Simulation summary

Compound	Case	Functional	Remark	Result
bare W(110)	reaction [C6H5N]H* + Mo(NtBu)2(NMe2)2 → [C6H5N]Mo(NtBu)2(NMe2)* + HNMe2 (Mo(NtBu)2(NMe2)2 = bis(tert-butylimido)bis(dimethylamido)molybdenum) at a full inhibitor layer of aniline (bound by aniline → C6H6N* + ½ H2; 2.7 per nm²), less one molecule per cell,, 1.48 nm² cell, gas at 10 Pa	transition-state theory on r2SCAN+rVV10	not checked against measurements; with estimated vibrations	Arrhenius activation energy E_a with the adsorbed state as initial state, T = 250 °C 0.63 eV; log10 of the attempt frequency for reaction from the adsorbed state in s⁻¹ at 250 °C 9.3; log10 k_fwd (k_fwd in s⁻¹, adsorbed reactant) at 250 °C 3.2; decadic logarithm of the reverse reaction rate constant, k in s⁻¹, at 250 °C 7.1; log10 of the reaction probability per impingement at T = 250 °C -5.6
TiN(100) (clean surface)	reaction Ru(tmm)(CO)3 → Ru(tmm)(CO)2* + CO* (Ru(tmm)(CO)3 = tricarbonyl(trimethylenemethane)ruthenium) at a full inhibitor layer of butanoic acid (bound by nPrCOOH → C4H7O2* + ½ H2; 5.6 per nm²), less one molecule per cell,, cell footprint 1.78 nm², gas pressure set to 10 Pa	transition-state theory on optB88-vdW//r2SCAN+rVV10	not checked against measurements; a higher saddle may lie on the way; from a constrained structure, not a true saddle; its electronic state is in doubt; with estimated vibrations	Arrhenius activation energy E_a with the adsorbed state as initial state, T = 250 °C 2.52 eV; log10 k_fwd (k_fwd in s⁻¹, adsorbed reactant) at 250 °C -13.0; decadic logarithm of the reverse reaction rate constant, k in s⁻¹, at 250 °C -4.8
a-HfO₂ with chemisorbed Mo(NtBu)2(NMe2) (OH: 6.7 nm⁻², bound through O, formed from Mo(NtBu)2(NMe2)2 + O-H* with HNMe2 released)	reaction Mo(NtBu)2(NMe2)* + H2 → MoH(NtBu)(NHtBu)(NMe2)*, cell footprint 2.39 nm², gas pressure set to 10 Pa	transition-state theory on HSE06-D3(BJ)//r2SCAN+rVV10	not checked against measurements; one patch of a glass that a learned potential made; other bonds change too; the reference surface relaxed to a lower form; with estimated vibrations	Arrhenius activation energy E_a with the adsorbed state as initial state, T = 250 °C 1.44 eV; log10 k_fwd (k_fwd in s⁻¹, adsorbed reactant) at 250 °C -3.6; decadic logarithm of the reverse reaction rate constant, k in s⁻¹, at 250 °C 1.2; log₁₀ of the forward reaction rate per surface site (s⁻¹) at 250 °C, back reaction ignored -11.0
clean (0001) facet of Ru	reaction [C4H9S]* + AlEt3 → Et* + [C4H9S]AlEt2 (AlEt3 = triethylaluminium) at a full inhibitor layer of butanethiol (bound by BuSH → C4H9S* + ½ H2; 5.7 per nm²), cell footprint 1.57 nm², gas pressure set to 10 Pa	transition-state theory on optB88-vdW//r2SCAN+rVV10	not checked against measurements; from a constrained structure, not a true saddle; with estimated vibrations	Arrhenius activation energy E_a with the adsorbed state as initial state, T = 250 °C 3.49 eV; log10 k_fwd (k_fwd in s⁻¹, adsorbed reactant) at 250 °C -22.9; log10 of the reaction probability per impingement at T = 250 °C -34.8